formula; space group; theory; excess enthalpy over a mechanical mixture of Imm2 Be₂Zn₃O₅ and Imm2 Be₂Mg₃O₅ [meV per atom]
Be₂MgZn₂O₅; Cm; DFT (PBEsol); -1.294